Compound  Symmetry  Method  E_f [eV per atom]
Cd3HgS2Te2  R3m  HSE06  -0.55
rhombohedral Ca4As2HBr  R-3m  r²SCAN  -1.40
CrPt3  P63/mmc  MACE-MPA-0 (machine-learned potential)  -0.21
hexagonal PbHSeBr  P63mc  HSE06  -0.52